Calculated properties

| formula | space group | functional | remark | formation enthalpy [eV/atom] | experiment |
|---|---|---|---|---|---|
| CoRhSb4 | Pc | r2SCAN | - | -0.3 | - |
| hexagonal Mg5Zn | P-6m2 | LDA | doubtful: it includes the strain energy of another functional's geometry | 0.0 | - |
| trigonal PtPdTe3Se | P3m1 | r2SCAN+D3(BJ) | - | -0.4 | - |
| monoclinic Al3In9P2Sb10 | Cm | r2SCAN | - | -0.3 | - |
| monoclinic SnGe5Se3Te3 | Cm | SCAN+rVV10 | doubtful: it includes the strain energy of another functional's geometry | -0.1 | - |
| Ba2MgGe2O7 | P-421m | PBEsol | - | -2.5 | - |
| monoclinic CoCu3 | C2/m | PBEsol | - | 0.1 | - |
| monoclinic W3S5Te | Cm | PET-OMat-S+D3(BJ) (machine-learned potential) | - | -0.8 | - |
| orthorhombic SnTe5 | Cmcm | rev-vdW-DF2 | - | 0.1 | - |
| hexagonal Ga2S3 | P6_1 | WC | doubtful: it includes the strain energy of another functional's geometry | -0.7 | Ga2S3 (Cc): formation enthalpy -122.8 kcal/mol (298 K) |
| rhombohedral Hf3Ti4CN6 | R3m | HSE06 | - | -1.7 | - |
| hexagonal Ba3Ca3As2P4 | P-62m | HSE06 | - | -1.2 | - |
| orthorhombic NbMoCo2Si2 | Pmn2_1 | HSE06 | - | -0.5 | - |
| orthorhombic GaNbO4 | Pnc2 | r2SCAN | - | -2.6 | - |
| tetragonal MgSc2Sn2 | P4/mbm | PBEsol | - | -0.6 | - |
| trigonal Pt2SeS3 | P-3m1 | HSE06+D3(BJ) | doubtful: it includes the strain energy of another functional's geometry | -0.5 | - |